Simulation summary

Task: estimate the HSE06 result for the Zn_{i} defect in amorphous O71.43Ta28.57 (remark: this method missed its lab check; a learned potential made the glass; only 3 of 6 sites gave a value).
Answer: standard deviation of the site distribution of vertical levels for the +1 to +2 transition, referenced to the valence band top 0.38 eV